Computed values

bare tungsten(110), trichloro(cyclopentadienyl)hafnium adsorbed on a full inhibitor layer of aniline (bound by aniline → C6H6N* + ½ H2; 2.0 per nm²), less one molecule per cell,, 1.48 nm² cell; r2SCAN+rVV10; shortest Cl–W distance between the molecule and the surface (Cl in the molecule, W in the surface): 2.52 Å; shortest Hf–W distance between the molecule and the surface (Hf in the molecule, W in the surface): 2.79 Å; z(Hf, precursor) − z(top heavy atom, undisturbed layer): 0.1 Å; net Bader charge on the adsorbed molecule: -0.83 e